Computed values

Q: What does vdW-DF-cx give for iridium dioxide (IrO₂) (P4₂/mnm) (uniaxially strained by +2% along [100])?
A: The lowest Γ-point phonon frequency excluding acoustic modes (imaginary reported as negative) is 155.8 cm-1.